{"compound": "Co2Mn3F10", "space_group": "C2/m", "system": "transition: Curie", "method": "r2SCAN+U fit to orders, mean field", "TC^MFA (total-energy mapping) [K]": 75}
{"compound": "Ba2TaO3N", "space_group": "Pnma", "method": "r²SCAN", "V/N [Å³ per atom]": 19.4}
{"compound": "half-Heusler HfRhSb", "space_group": "F-43m, #216", "method": "HSE", "calculated lowest direct bandgap [eV]": 2.18}
{"compound": "CsAg", "space_group": "P-43m, #215", "method": "GGA-PBE", "D_calc [g/cm3]": 3.92, "cohesive energy per atom [eV atom⁻¹]": 1.50}
{"compound": "Ta6C3O", "space_group": "R-3m", "method": "r2SCAN+rVV10", "V/N [Å³ per atom]": 13.2}
{"compound": "WCl3", "space_group": "R-3, #148", "method": "r2SCAN+U+rVV10", "formation energy [eV atom⁻¹]": -1.08}
{"compound": "LuPt2", "space_group": "P63/mmc, #194", "method": "GGA-PBE", "formation energy [eV atom⁻¹]": -1.02}
{"compound": "CaB2C4", "space_group": "I4/mmm, #139", "method": "r²SCAN", "D_calc [g/cm3]": 3.47, "energy above the lowest-energy combination of other phases [meV/atom]": 449, "cohesive energy per atom [eV atom⁻¹]": 6.29, "electronic density of states at the Fermi level N(EF) [per eV per atom]": 0.06}